Formula & Space group & Case & Method & Result \\
\hline
Ba2SnTiO6 & P4/mmm & on the lattice of Sr2SnTiO6 & PBE & average nearest-neighbour interatomic distance 2.150 Å; average distance from the Ba site to its 12 nearest neighbors 2.846 Å \\
LaLuAl2O6 & I-42m & on the lattice of LaBiAl2O6 & r2SCAN & average nearest-neighbour interatomic distance 2.016 Å; average distance from the Lu site to its 12 nearest neighbors 2.678 Å \\
Al5InN6 & P3m1 & under biaxial strain of -2.4% in the (0001) plane, other dimensions fixed & LDA & average nearest-neighbour interatomic distance 1.873 Å; minimum first-shell coordination distance d_min of Al 1.841 Å; largest Al–ligand distance in the first coordination shell 1.874 Å \\
Zr4SiC & Imma & on the lattice of Ti4SiC & PBEsol & average nearest-neighbour interatomic distance 2.263 Å; mean radius of the first coordination shell around the zirconium site 2.228 Å \\